Calculated properties

perovskite BaZrO3 with 1 substitutional Sc_Zr and 1 interstitial H in 8 formula units, lowest arrangement found, stress-free, space group Pm, pseudocubic axes a ≤ b ≤ c by PBEsol on r2SCAN+rVV10 geometries (remark: not checked against measurements) -> avg. H Born effective charge (BEC, aa component) 0.67 e, mean Born effective charge Z*bb of H 0.76 e, avg. H Born effective charge (BEC, cc component) 0.35 e